When Sb2TeSe [P3m1] is calculated with SevenNet-0+D3(BJ) (machine-learned potential), the shear modulus (VRH average) is 12.92 GPa, the Young's modulus E in the Hill approximation is 35.15 GPa, the elastic constant C<sub>11</sub> is 70.24 GPa, the elastic constant C<sub>12</sub> is 34.88 GPa, the elastic constant C<sub>13</sub> is 34.39 GPa and the elastic constant C<sub>33</sub> is 43.46 GPa. We ran DFT-PBE on Ge<sub>2</sub>SeS [P4/mmm, no. 123] and found that its shear modulus (VRH average) is 47.56 GPa, its Young's modulus E in the Hill approximation is 113.2 GPa, its elastic constant C<sub>11</sub> is 121.2 GPa, its elastic constant C<sub>12</sub> is 52.70 GPa, its elastic constant C<sub>13</sub> is 9.04 GPa and its elastic constant C<sub>33</sub> is 164.7 GPa. We ran SevenNet-0 (machine-learned potential) on Ti<sub>5</sub>NbN<sub>6</sub> [P-3m1, no. 164] and found that its shear modulus (VRH average) is 122.8 GPa, its Young's modulus E in the Hill approximation is 321.4 GPa, its elastic constant C<sub>11</sub> is 442.4 GPa, its elastic constant C<sub>12</sub> is 178.0 GPa, its elastic constant C<sub>13</sub> is 226.4 GPa and its elastic constant C<sub>33</sub> is 374.2 GPa. When Si<sub>3</sub>C<sub>5</sub> [P-43m, no. 215] is calculated with PET-OMAD-S (machine-learned potential), the shear modulus (VRH average) is 230.2 GPa, the Young's modulus E in the Hill approximation is 519.1 GPa, the elastic constant C<sub>11</sub> is 461.7 GPa, the elastic constant C<sub>12</sub> is 117.8 GPa, the elastic constant C<sub>44</sub> is 279.7 GPa and the isotropic Poisson ratio (VRH) is 0.128. We ran DFT-r2SCAN on rock-salt LiBr [Fm-3m] and found that its shear modulus (VRH average) is 18.79 GPa, its Young's modulus E in the Hill approximation is 46.12 GPa, its elastic constant C<sub>11</sub> is 49.90 GPa, its elastic constant C<sub>12</sub> is 17.38 GPa and its elastic constant C<sub>44</sub> is 20.69 GPa. As measured, LiBr (Fm-3m) has a shear modulus of 14.7 GPa (rock salt, 300 K, Hill average of single-crystal elastic constants, ultrasonic pulse), a Young's modulus of 37.67 GPa (NaCl structure, polycrystal, 298 K, Voigt-Reuss-Hill average of single-crystal constants, from single-crystal elastic constants), a C11 of 39.4 GPa (single crystal, 298 K), a C12 of 18.7 GPa (rocksalt) and a C44 of 19.1 GPa (single crystal, 298 K). When NbMoN<sub>2</sub> [P-6, no. 174] is calculated with PET-OMat-S (machine-learned potential), the shear modulus (VRH average) is 110.4 GPa, the Young's modulus E in the Hill approximation is 294.4 GPa, the elastic constant C<sub>11</sub> is 417.1 GPa, the elastic constant C<sub>12</sub> is 254.2 GPa, the elastic constant C<sub>13</sub> is 191.9 GPa and the elastic constant C<sub>33</sub> is 556.6 GPa. When Pb<sub>2</sub>TiNbO<sub>6</sub> [P4/mmm, no. 123] is calculated with SevenNet-l3i5 (machine-learned potential), the shear modulus (VRH average) is 70.34 GPa, the Young's modulus E in the Hill approximation is 184.2 GPa, the elastic constant C<sub>11</sub> is 285.8 GPa, the elastic constant C<sub>12</sub> is 98.43 GPa, the elastic constant C<sub>13</sub> is 101.0 GPa and the elastic constant C<sub>33</sub> is 278.3 GPa. We ran PET-OMAD-S (machine-learned potential) on GaSc<sub>3</sub>N<sub>4</sub> [Cmmm, no. 65] and found that its shear modulus (VRH average) is 132.7 GPa, its Young's modulus E in the Hill approximation is 326.1 GPa, its isotropic Poisson ratio (VRH) is 0.229, its polycrystalline P-wave velocity is 8.659 km/s, its polycrystalline transverse sound velocity is 5.133 km/s and its elastic Debye temperature θ<sub>D</sub> is 767.1 K. We ran PET-OMAD-S+D3(BJ) (machine-learned potential) on ScSbSeTe2 [P21/m] and found that its shear modulus (VRH average) is 24.06 GPa, its Young's modulus E in the Hill approximation is 60.32 GPa, its isotropic Poisson ratio (VRH) is 0.254, its polycrystalline P-wave velocity is 3.438 km/s, its polycrystalline transverse sound velocity is 1.976 km/s and its elastic Debye temperature θ<sub>D</sub> is 217.8 K. When LaFe<sub>2</sub>BiO<sub>6</sub> [R32, no. 155] is calculated with CHGNet 0.3.0 (machine-learned potential), the shear modulus (VRH average) is 45.20 GPa, the Young's modulus E in the Hill approximation is 121.3 GPa, the elastic constant C<sub>11</sub> is 204.4 GPa, the elastic constant C<sub>12</sub> is 114.5 GPa, the elastic constant C<sub>13</sub> is 84.57 GPa and the elastic constant C<sub>33</sub> is 184.2 GPa. We ran GFN1-xTB (tight binding) on SiGe [Cm, no. 8] and found that its shear modulus (VRH average) is 40.26 GPa and its Young's modulus E in the Hill approximation is 103.0 GPa. We ran PET-OMat-S (machine-learned potential) on ZnHgSTe [P3m1, no. 156] and found that its shear modulus (VRH average) is 17.08 GPa, its Young's modulus E in the Hill approximation is 45.47 GPa, its elastic constant C<sub>11</sub> is 68.66 GPa, its elastic constant C<sub>12</sub> is 34.88 GPa, its elastic constant C<sub>13</sub> is 27.21 GPa and its elastic constant C<sub>33</sub> is 88.94 GPa.